Calculated properties

Q: What does r2SCAN+rVV10 with HSE06 band edges give for cubic NaBr (100) on trigonal CaMg2N2 (0001)?
A: The VBO (NaBr relative to CaMg2N2) is -3.29 eV and the CBO (NaBr relative to CaMg2N2) is -1.25 eV.

Q: What does HSE06 + spin-orbit coupling give for the In0.6875Ga0.3125As0.5625P0.4375–Al0.5625In0.4375As heterointerface on InP(001)?
A: The CBO (Al0.5625In0.4375As relative to In0.6875Ga0.3125As0.5625P0.4375) is 0.512 eV, the VBO (In0.6875Ga0.3125As0.5625P0.4375 relative to Al0.5625In0.4375As) is 0.131 eV, the calculated energy gap of In0.6875Ga0.3125As0.5625P0.4375 is 0.884 eV and the calculated energy gap of Al0.5625In0.4375As is 1.53 eV.

Task: estimate the r2SCAN+rVV10 result for ilmenite-type CaSnO3 (0001) on orthorhombic Ca2SnO4 (010).
Answer: work of interfacial separation 1.36 J m-2, shortest interatomic distance across the interface 2.19 Å and dipole-induced potential shift at the interface -0.246 eV

Task: estimate the r2SCAN+rVV10 result for P-3m1 Ta2C(0001) on P-3m1 HfTe2(0001), fit 2.
Answer: work of interfacial separation 1.56 J m-2, shortest interatomic distance across the interface 2.77 Å and Φ(Ta2C) − Φ(HfTe2) 0.215 eV